Calculated properties

Compound & Case & Theory & Remark & Result \\
\hline
(0001) surface of β-Si$_{3}$N$_{4}$ terminated by OH (6.0 nm⁻²) and NH (6.0 nm⁻²) & etch step (*N)2(*NH)SiF + HCl(g) → (*N)2SiClF···*NH2 (HCl adding across the Si-N back bond (to *NH)), simulation cell of 1.50 nm² & r2SCAN+rVV10 & one edge is a state of the slab's back; the surface is metastable, as it has a lower form & theoretical gap between the highest occupied and lowest unoccupied levels of the thin slab before reaction, including surface states 4.62 eV; theoretical E$_{gap}$ (thin slab, incl. surface states, products adsorbed) 4.63 eV \\
clean Si(111)-2×2 with adatoms & reaction BCl3(g) → BCl2* + Cl* (dissociative adsorption; BCl2 goes to the Si rest atom and Cl to the Si adatom) at an adatom and the nearest rest atom (bare Si and bare Si), 1.54 nm² cell & HSE06-D3(BJ)//r2SCAN+rVV10 & its k-points omit Γ, so the gap may be too wide & theoretical gap between the highest occupied and lowest unoccupied levels of the unreacted thin slab (surface states included) 1.11 eV; E$_{HOMO}$ (slab, vs. vacuum, before reaction) -5.26 eV; slab ε$_{LUMO}$ referenced to the vacuum level (before reaction) -4.16 eV; theoretical thin-slab band gap including surface states at the transition state 1.08 eV; theoretical energy gap of the thin slab including surface states with the products bound to the surface 1.01 eV \\
(101) face of α-cristobalite (SiO$_{2}$) bearing 4.9 single silanols (≡Si–OH) per square nanometre & reaction O-SiH2(NEt2)* + OH → O-SiH(NEt2)* + H2O (hydrogen abstraction by a radical; following O-H* + SiH2(NEt2)2 → O-SiH2(NEt2)* + HNEt2; the grafted Si is bonded to one O of the surface), in-plane supercell area of 1.63 nm² & HSE06-D3(BJ)//r2SCAN+rVV10 & - & theoretical gap between the highest occupied and lowest unoccupied levels of the unreacted thin slab (surface states included) 6.03 eV; E$_{HOMO}$ (slab, vs. vacuum, before reaction) -6.90 eV; slab ε$_{LUMO}$ referenced to the vacuum level (before reaction) -0.88 eV; theoretical band gap of the thin slab after the reaction step (surface states included, any gas-phase product removed) 2.90 eV; highest occupied orbital energy E$_{HOMO}$ of the reacted slab (vacuum level at zero, any gaseous product desorbed) -5.31 eV; position of the reacted slab's lowest empty electronic state relative to E$_{vac}$ after release of any product gas -2.41 eV \\